Sc4As3Se [P-6m2] by PBEsol -> density 5.00 g/cm³, energy above competing phases 39 meV/atom, states at Fermi level 0.37 per eV per atom
BaAl2O4 [P-31m] by r2SCAN -> density 4.18 g/cm³, energy above competing phases 10 meV/atom, cohesive energy 6.26 eV/atom; vs experiment: BaAl2O4 (P63): density 3.99 g/cm³
Ca15Rh(O2)16 [I4/mmm] by PBE0 -> density 3.42 g/cm³, energy above competing phases 188 meV/atom
cubic SrPd [Pm-3m] by r2SCAN -> density 6.34 g/cm³, cohesive energy 3.48 eV/atom, states at Fermi level 0.30 per eV per atom
α-RhBi2 by r²SCAN+rVV10 -> density 11.81 g/cm³, energy above competing phases -49 meV/atom, cohesive energy 3.87 eV/atom, states at Fermi level 0.16 per eV per atom; vs experiment: density 11.86 g/cm³ (arsenopyrite, 298 K)
orthorhombic Er4Mg3Si2 [Cmmm] by r2SCAN -> density 6.17 g/cm³, energy above competing phases 84 meV/atom, states at Fermi level 0.48 per eV per atom
trigonal KNb8O14 [P-3m1] by r2SCAN -> density 5.99 g/cm³, energy above competing phases 40 meV/atom, cohesive energy 6.63 eV/atom, states at Fermi level 0.40 per eV per atom
hexagonal Lu2IrAl3 [P6_3/mmc] by r2SCAN -> density 9.51 g/cm³, energy above competing phases -17 meV/atom, cohesive energy 5.27 eV/atom, states at Fermi level 0.36 per eV per atom
orthorhombic CoIrPd8 [Cmmm] by r2SCAN -> density 12.60 g/cm³, energy above competing phases 49 meV/atom, cohesive energy 4.43 eV/atom, states at Fermi level 1.06 per eV per atom
trigonal lithium zirconium nitride (Li2ZrN2) [P-3m1] by r2SCAN -> density 4.37 g/cm³, energy above competing phases -114 meV/atom, cohesive energy 5.00 eV/atom
CsCu6O8 [P4/m] by r2SCAN -> density 5.29 g/cm³, energy above competing phases 45 meV/atom, cohesive energy 3.90 eV/atom, states at Fermi level 0.26 per eV per atom
tetragonal HgAu2SiTe4 [P-4] by r²SCAN+rVV10 -> density 7.72 g/cm³, energy above competing phases 75 meV/atom, cohesive energy 2.93 eV/atom
CuW6N9 [P-62m] by r2SCAN -> density 11.17 g/cm³, energy above competing phases 266 meV/atom, cohesive energy 6.19 eV/atom, states at Fermi level 0.38 per eV per atom
tetragonal Mg3Hf4TiN8 [P-4m2] by revTPSS -> density 8.98 g/cm³, states at Fermi level 0.16 per eV per atom
trigonal ZrCoBi2 [P3m1] by r2SCAN -> density 10.05 g/cm³, energy above competing phases 165 meV/atom, cohesive energy 3.90 eV/atom, states at Fermi level 0.10 per eV per atom
orthorhombic IrPt3Si2 [Pmn2_1] by r2SCAN -> density 15.25 g/cm³, energy above competing phases -34 meV/atom, cohesive energy 6.37 eV/atom, states at Fermi level 0.16 per eV per atom